SrMgS2 (R-3m), +1% uniaxial strain along [11-20] by PBE → computed smallest direct gap 2.971 eV
FeCo2Cu (P4/mmm, No. 123) by PET-OMat-S (machine-learned potential) (remark: without LO-TO splitting) → maximum zone-center phonon frequency (no LO-TO splitting) 273 cm⁻¹
MgZn2S2Se (Imm2, No. 44) by HSE06@PBE → computed band gap 3.15 eV
anatase TiO2 (I4_1/amd, No. 141) by PBEsol → lowest optical-branch frequency at the BZ center (negative for an imaginary mode) 139.6 cm⁻¹, average high-frequency dielectric constant 6.716; vs experimental value: electronic permittivity 6.25 (anatase, at 600 nm)